Calculated properties

F-43m GaAs host with nitrogen incorporated at 1.56% of the arsenic lattice positions (3.4×10²⁰ cm⁻³), neutral dopants arranged periodically, cell fixed to the undoped r2SCAN cell
functional: DFT-r2SCAN
direction-averaged linear strain of the lattice at zero stress: -0.325 %
dopant lattice expansion coefficient β = (Δa/a)/N: -9.47 Å³

amorphous Si3N4 with 4.3 NH2 and 4.3 NH per nm², reaction MoOF4 → MoOF3* + F* (opening one of the surface's Si-N bonds), 1.16 nm² cell, gas at 10 Pa
functional: transition-state theory on r2SCAN+rVV10
remark: this method missed its lab check on sticking probabilities; an electron probably moves on adsorption; its edge-sharing tetrahedra may be unusually reactive; one patch of a glass that a learned potential made; the product can fall back, so it assumes a further step that takes 1 s; the slab has a lower form
log10 of the net rate per site in s⁻¹ at 150 °C, ignoring competing reactions: 2.0
log10 of the net rate per site in s⁻¹ at 250 °C, ignoring competing reactions: 1.6
log10 of the net rate per site in s⁻¹ at 350 °C, ignoring competing reactions: 0.0
log10 of the net rate per site in s⁻¹ at 450 °C, ignoring competing reactions: -1.8

amorphous Al2O3 surface with an OH density of 7.2 nm⁻², butyltrihydroxysilane adsorbed, in-plane cell area 1.11 nm²
functional: transition-state theory on optB88-vdW//r2SCAN+rVV10
remark: not checked against measurements; one patch of a glass that a learned potential made; the slab has a lower form
Arrhenius activation energy of molecular desorption at 250 °C: 2.01 eV
log10 of the molecular desorption rate constant in s⁻¹ at 150 °C: -2.8
log10 of the molecular desorption rate constant in s⁻¹ at 250 °C: 1.8
log10 of the molecular desorption rate constant in s⁻¹ at 350 °C: 4.9
log10 of the molecular desorption rate constant in s⁻¹ at 450 °C: 7.1

RuO2/o-Hf0.5Zr0.5O2/RuO2 stack in short circuit ((001)-oriented Pca2_1 film, O-terminated (100) electrodes), 8 cation planes thick, ordered alloy, rutile RuO2 strained to fit the film, abrupt single-domain model, polarization counted from cubic fluorite, polarized from bottom to top, with one O moved from the film's outermost layer into the electrode at the bottom interface, one per 79 Å², neutral cell, planes counted from the interface that the polarization points away from
functional: r2SCAN+rVV10
remark: not checked against measurements; the film became distorted at an interface
defect-induced band shift in cation layer 1 with respect to the Fermi level: -0.11 eV
defect-induced band shift in cation layer 2 with respect to the Fermi level: -0.21 eV
defect-induced band shift in cation layer 3 with respect to the Fermi level: -0.43 eV
defect-induced band shift in cation layer 4 with respect to the Fermi level: -0.38 eV
defect-induced band shift in cation layer 5 with respect to the Fermi level: -0.32 eV
defect-induced band shift in cation layer 6 with respect to the Fermi level: -0.23 eV

Ti(CH3CH(CH3)O)4 adsorbed on Al-terminated γ-TiAl(110)
functional: r2SCAN+rVV10//rev-vdW-DF2
remark: the same calculation in rev-vdW-DF2 missed its lab check; the slab's lower magnetic state isn't used
binding energy to the surface (negative if bound): -3.61 eV
formation energy taking Ti(s), CH4(g), H2O(g) and H2(g) as the reference states: 1.47 eV

Y-doped tetragonal (P42/nmc) ZrO2 with Y on 18.8% of cation sites and compensating vacancies on 4.69% of O sites, fully relaxed, single Zr26Y6O61 SQS
functional: r2SCAN+rVV10
remark: not checked against measurements; nearer to cubic than to tetragonal
computed bandgap (counting any defect levels): 4.31 eV

bare Cu(110), inhibitor layer of butanethiol (bound by BuSH → C4H9S* + ½ H2), 1.08 nm² cell
functional: RPBE//r2SCAN+rVV10
remark: r2SCAN+rVV10 missed its lab check on layers' densities and losses
coverage-dependent reaction energy per added molecule (5.6 to 6.5 molecules per nm²): 2.38 eV

C2H4 on the (111) surface of rhodium precovered with 4.0 CH species per nm², slab cell with a surface area of 1.01 nm²
functional: r2SCAN+rVV10//rev-vdW-DF2
remark: the same calculation in rev-vdW-DF2 missed its lab check on clean surfaces; the slab's lower magnetic state isn't used
binding energy to the surface (negative if bound): -1.29 eV
coverage-induced change in adsorption energy from the clean surface (positive if weaker): 0.21 eV

H at an interstitial site in amorphous In-Ga-Zn oxide (In:Ga:Zn = 3:1:1 at. ratio), site average
functional: HSE06 (relaxed in HSE06) + transition-state theory with r2SCAN prefactors
remark: a learned potential made the glass; not checked against measurements; in r2SCAN it would probably ionise first at some sites
log10 of the hop rate (s⁻¹) for the lowest-barrier H jump between metal atoms, charge state -1, 100 °C: 3.0
log10 of the hop rate (s⁻¹) for the lowest-barrier H jump between metal atoms, charge state -1, 250 °C: 5.7
log10 of the hop rate (s⁻¹) for the lowest-barrier H jump between metal atoms, charge state -1, 400 °C: 7.3

amorphous In-Ga oxide (In:Ga = 1:1), O atom (bonded to 3 In and 1 Ga; 3.45 Å from the defect) at an O vacancy holding one H (charge -1; as H on metal; the missing O was bonded to 3 In; nearest metals In at 1.7 Å, In at 1.9 Å, In at 2.4 Å, Ga at 3.4 Å and In at 3.4 Å)
functional: DFT-r2SCAN
remark: such values missed their lab check; a learned potential made the glass; metals trap two of the electrons, and in HSE06 such forms are almost never as stable as charge +1
nuclear quadrupole coupling constant C_Q of ¹⁷O: 3.13 MHz
quadrupole asymmetry parameter η: 0.88

HCl on 1 ML CH3-capped Si(111) (one CH3 atop each top Si), associative (non-dissociative) adsorption at 0.87 nm⁻²
functional: r2SCAN+rVV10
remark: not checked against measurements
ΔE_ads (negative means binding): -0.14 eV

H at an interstitial site in amorphous In-Ga-Zn oxide (In:Ga:Zn = 3:2:1 at. ratio), E_F at the CBM, referenced to ½H2
functional: DFT-r2SCAN
remark: a learned potential made the glass; not checked against measurements
standard deviation of the formation energy over sites, charge state +1: 0.22 eV
standard deviation of the formation energy over sites in charge state -1 (only hydride configurations counted for charge -1): 0.28 eV

AlH adsorbed on Al-terminated Al3Ta(110)
functional: RPBE//rev-vdW-DF2
remark: the same calculation in rev-vdW-DF2 missed its lab check
formation energy relative to Al(s) and H2(g): 0.53 eV

an isolated pair of neutral Pd and Re atoms, lowest electronic state found, head-on collision, by centre-of-mass energy
functional: scalar-relativistic CCSD(T)
remark: not checked against measurements; lacks spin-orbit coupling, which matters here
distance of closest approach r_0 at E = 30 eV: 1.433 Å
distance of closest approach r_0 at E = 100 eV: 1.185 Å

low-density non-crystalline InGaZnO4 (mass density 4.75 g/cm³), H atom (neighbours Ga at 1.54 Å (which has 3 O); nearest O at 2.78 and 2.96 Å) at interstitial H (charge -1; as H on metal; nearest metals Ga at 1.5 Å and In at 3.3 Å)
functional: LAK on r2SCAN geometries
remark: such values missed their lab check, which had only other elements; a learned potential made the glass; usually not the lowest form at this charge
²H quadrupole coupling constant C_Q: 0.081 MHz
quadrupole asymmetry parameter η: 0.03

gas-phase reaction MnCp(CO)2(OH2) → MnCp(CO)2 + H2O
functional: a collision-limit estimate on r2SCAN-D4//PBE0-D3(BJ)
remark: not checked against measurements; a ground state's spin is unsure
log10 of an upper bound on the high-pressure rate constant in s⁻¹ at 200 °C: 10.8
log10 of an upper bound on the high-pressure rate constant in s⁻¹ at 300 °C: 12.1
log10 of an upper bound on the high-pressure rate constant in s⁻¹ at 400 °C: 13.0